At the r²SCAN level, intermetallic UNi4Sn (F-43m, cubic) shows a calculated band gap including spin-orbit coupling of 0.00 eV.
At the r²SCAN level, Ba3SrGa3 (P63/mmc) shows a modulus of elasticity in shear of 12.2 GPa, an elastic modulus (E) of 31.1 GPa, a Poisson coefficient of 0.27, a mass density of 4.84 g cm⁻³, a bulk modulus (K) of 22.6 GPa and a universal anisotropy index A^U of 0.96.
At the r²SCAN level, Nb6PdPt (Pm-3) (remark: metallic, and in good metals electrons carry most of the heat) shows a bulk/shear modulus ratio of 2.44, a longitudinal elastic wave velocity (v_l) of 5.56 km/s, a S-wave velocity V_S of 2.86 km/s, an average speed of sound of 3.21 km/s, a T_Debye of 369 K and a minimum lattice contribution to the thermal conductivity of 0.94 W m⁻¹ K⁻¹.
At the r²SCAN level, aluminum chromium iridium oxide (AlCrIrO6) (P42nm, tetragonal) shows an avg. spin mag. moment per Cr (own + induced) of 2.21 μ_B and an avg. spin mag. moment per Ir (own + induced) of 0.68 μ_B.
According to r²SCAN, intermetallic SrCuZnGa2 (I-4m2, tetragonal) has an average volume per atom of 19.5 A^3/atom.
According to r²SCAN, scandium nickel germanide (ScNi6Ge6) (Immm, orthorhombic) has a reflectance (λ = 450 nm) of 46 %, a reflectance (λ = 550 nm) of 50 %, a reflectance (λ = 633 nm) of 50 % and a reflectance (λ = 650 nm) of 51 %.
According to r²SCAN, intermetallic CaZn2Ga3 (Immm, orthorhombic) has a nearest-neighbour spacing d(Ga–Ga) of 2.43 Å, a nearest-neighbour spacing d(Zn–Zn) of 2.45 Å, a shortest Zn–Ga distance of 2.54 Å and a shortest Ca–Ga distance of 3.08 Å.
According to r2SCAN shifted to the HSE06 gap, lithium actinium zirconium nitride (LiAcZr2N4) (Cmcm, orthorhombic) has a refractive index n_a at 589 nm of 3.62, a refractive index n along [010] at λ = 589 nm of 3.14 and a refractive index along the c axis at 589 nm of 3.02.
According to r²SCAN, strontium gold silicide (Sr3Au2Si4) (C2/m, monoclinic) has a mean atoms-in-molecules (AIM) basin volume for Sr of 19.3 Å³, a mean atoms-in-molecules (AIM) basin volume for Au of 30.7 Å³ and a mean atoms-in-molecules (AIM) basin volume for Si of 24.2 Å³.
At the r²SCAN level, intermetallic BaIrAl4 (Pmma, orthorhombic) shows a free-carrier plasma energy without interband screening of 3.48 eV, a lowest unscreened intraband plasma energy over electric-field directions of 2.99 eV, a lowest plasmon energy of 12.82 eV, a solar-weighted absorptance of an optically thick sample of 49 %, a visible light transmission (VLT) through a 10 nm film of 25 % and a hyperbolic bandwidth of 0.00 eV.
At the r²SCAN level, intermetallic YCdZn (P-62m, hexagonal) shows a g(E_F) of 0.58 per eV per atom.
According to r²SCAN, lanthanum iridium indium germanide (La7Ir5In6Ge3) (P-6, hexagonal) has a ρλ product along the least favorable axis of 55.4 ×10⁻¹⁶ Ω m².